The (110) surface of Zr4CoAg (P4/mmm) (9.0 Å film) was studied in r2SCAN meta-GGA, where its total magnetic moment per atom equals 0.3 μ_B/atom.

Within EAM (force field), Ti2Mo6Al (C2/m) is found to have a polycrystalline shear modulus in the Voigt-Reuss-Hill approximation of 78.66 GPa, a Hill-averaged Young's modulus of 203.8 GPa, a Poisson's ratio (Hill) of 0.295, a polycrystalline P-wave velocity of 5.859 km/s, a polycrystalline transverse sound velocity of 3.157 km/s and a Debye temperature ΘD from the average sound velocity of 413.6 K.

MnAuCuAl (F-43m) was studied in DFT (PBEsol), where its total magnetic moment per atom equals 0.9 μ_B/atom.

Within HSE06 hybrid DFT, Al2GaP6Sc3 (C222, #21) is found to have a theoretical bandgap energy of 0.6 eV.

Within r2SCAN+D3(BJ)-ATM, the Ga4Rh5Ti(110) surface (P4/mmm, #123) (8.3 Å film) is found to have a surface energy σ of 1.8 J/m².

Within DFT (PBEsol), a neutral Br-site vacancy in Br6Hg2KNa (R-3, #148) (40-atom cell) is found to have a total spin moment ms of the cell of 1 μB and a maximum local spin moment of 0.367 μB.

Within HSE06 hybrid DFT, a Sc-on-Nb substitution in Ir3NbY2 (P63/mmc, #194) (1 in 6) is found to have an energy of substitution of -0.5 eV.

Within HISS, BiNSr2Zn (P21/m, #11) is found to have a theoretical minimum vertical band gap of 0.973 eV and a hole effective mass mh* harmonically averaged over directions of 0.146 m0.

AgGaMg2S3Se (Cm, #8) was studied in HSE06 hybrid DFT, where its median energy of optical excitations equals 7.557 eV and its ΔE_mix vs. I-42m Mg2AgGaS4 and I-42m Mg2AgGaSe4 equals 3.883 meV atom⁻¹.

Within MACE-MPA-0 (machine-learned potential), HfCoSi (I4/mmm) is found to have a volume of 15 Å³/atom.

Within HSE06+D3(BJ), Hf2TaSnS8 (P3m1) is found to have a DOS within ~0.4 eV of EF of 0.154 states/eV per atom.

A Pd-on-Fe substitution in Heusler Co2FeGe (Fm-3m, #225) (1 in 8) was studied in r2SCAN meta-GGA, where its energy of substitution equals 1.1 eV.

Within HSE06 hybrid DFT, Rb4CuSi2O7 (P-1) is found to have a theoretical largest gap near EF of 3.675 eV, a theoretical E_gap (HOMO-LUMO) of 3.675 eV and a maximum local spin moment of 0.689 μB.

AgCu2In2Ni (P3m1, #156) was studied in PET-OMat-S (machine-learned potential), where its bulk modulus equals 101 GPa.

Within r2SCAN meta-GGA, CuGaMn (P-62m, #189) is found to have a total magnetic moment per atom of 1.2 μ_B/atom.

Within r2SCAN meta-GGA, the CrFeSiV(110) surface (F-43m, #216) (4.0 Å film) (remark: doubtful) is found to have a total magnetic moment per atom of 0.7 μ_B/atom.

the Ni2ScZn(110) surface (P4/mmm, #123) (11.0 Å film) was studied in HSE06 hybrid DFT (remark: doubtful: it includes the strain energy of another functional's geometry), where its surface energy σ equals 1.4 J/m².

A film, in (010) orientation, of Ga4PdPtSc2 (about 8 Å thick (on the ordered crystal's own axes), with In for the outermost Ga) was studied in r2SCAN meta-GGA, where its WF equals 4.3 eV.

the BaCa2Sn(001) surface (Cmcm, #63) (13.5 Å film) was studied in r2SCAN+SOC, where its surface energy σ equals 0.6 J/m².

Within HSE06 hybrid DFT, the FeHf2V3(10-10) surface (P63/mmc, #194) (4.4 Å film) is found to have a theoretical bandgap energy of 0.0 eV.

A Zn-on-Ni substitution (next to 6 Co and 6 Ni) in Co3Cu4Ni3 (P3m1, #156) (16.7% Zn) was studied in DFT (PBEsol), where its DOS within ~0.4 eV of EF equals 0.828 states/eV per atom, its spin polarization near EF equals -41.80 %, its total spin moment ms of the cell equals 11.39 μB and its maximum local spin moment equals 1.730 μB.

Within rMS-RPBEl, BaCdHg3Sr (R3m, #160) (remark: doubtful: it includes the strain energy of another functional's geometry) is found to have a ΔE_mix vs. F-43m BaSrHg4 and F-43m BaSrCd4 of -12.94 meV atom⁻¹.

A Bi-on-Sb substitution in LaSbTeY (R3m, #160) (1 in 7) was studied in r2SCAN meta-GGA, where its lattice parameter a equals 4.497 angstrom, its c equals 22.12 angstrom, its average distance from the dopant site to its 6 nearest neighbors equals 3.185 angstrom and its ΔV/V (per-atom volumes) equals 0.363 %.

A (001) film of Ni3P (about 10 Å thick) was studied in r2SCAN meta-GGA, where its theoretical bandgap energy equals 0.0 eV.

Within r2SCAN meta-GGA, CoFe3 (I4/mmm, #139) is found to have a lattice parameter a of 4.018 angstrom and a c of 11.36 angstrom.

An isolated sheet of InSbSe was studied in SG4 (remark: doubtful), where its conduction band minimum below the vacuum level equals 3.8 eV.

Within PBEsol+DMFT, NbPtS4 (P2/m, #10) is found to have a maximum long-time d-shell magnetic moment in the paramagnetic phase of 0.363 μB, an instantaneous d-shell moment (maximum over sites) of 1.684 μB and a quasiparticle mass enhancement 1/Z of 1.219.

Within r2SCAN+rVV10, MgPdSi2Sr (I-4m2, #119) is found to have a volume of 20 Å³/atom.

Within r2SCAN meta-GGA, an As-on-Te substitution (site 2 of 5) in AlGa3SeTe5 (Cm, #8) (1 in 15) is found to have a theoretical largest gap near EF of 1.188 eV and a theoretical E_gap (HOMO-LUMO) of 0.000 eV.

A Rh-on-Ir substitution in CuGe2IrLa (I-4m2, #119) (1 in 5) was studied in HSE06 hybrid DFT, where its energy of substitution equals -0.5 eV.

Within HSE06 hybrid DFT, neutral interstitial B in Al2Mo2Ti (P4/mbm, #127) (30-atom cell) is found to have a DOS within ~0.4 eV of EF of 0.285 states/eV per atom.

An isolated sheet of Ga3In3SSe5 (Cm, #8) (2 layers) was studied in HSE06+D3, where its energy of cleavage equals 0.2 J/m².